Simulation summary

## monoclinic ordered ZnGa0.5Al1.5O4 (space group No. 8), (100) plane strained biaxially by +2.4%
SevenNet-0 (machine-learned potential) results
energy relative to the unstrained cell: 12.06 meV/atom
mean in-plane stress, positive in tension: 7.381 GPa

## Cd5SSe4 (space group Immm)
DFT (r2SCAN) results
volume: 22.5 Å³/atom

## ZnSe (space group F-43m), on the lattice of ZnS
GW (G₀W₀@PBE) results
calculated band gap: 3.16 eV
expt.: unstrained ZnSe (phase not stated): band gap 2.78 eV (105 K, E0 gap, from fit to two-LO-phonon resonance, agrees with luminescence, resonance Raman scattering)

## PdPtCl4 (space group Pc)
DFT (PBEsol) results
lowest optical phonon at the zone centre (negative if imaginary): 37.78 cm⁻¹

## FeCo2Ga (space group Cmmm)
SevenNet-0 (machine-learned potential) results
lowest optical phonon at the zone centre (negative if imaginary): 114.5 cm⁻¹

## monoclinic ordered Zr0.25Hf0.75O2 (space group No. 12), at p = 6 GPa
DFT (PBE) results
volume: 12.5 Å³/atom

## W2Mo2Se5Te3 (space group P3m1)
HSE06@PBE results
calculated band gap: 0.74 eV

## CaAl2Si2-type Cd2BaAs2
PET-OMat-S (machine-learned potential) results
volume: 28.5 Å³/atom